Calculations on Ru diffusion along the Cu(111)/Ti(0001) coincidence interface (matched at 4:3 surface cells, rotated by 30°, Ti strained by -0.6% and -0.6%) with RPBE (remark: the same calculation in r2SCAN missed its lab check; an idealized interface; metastable, as the host can rebuild around the defect) yield an energy of the pair of substitutional Ru and a vacancy on Cu sites above the most stable state of Ru there of 0.54 eV.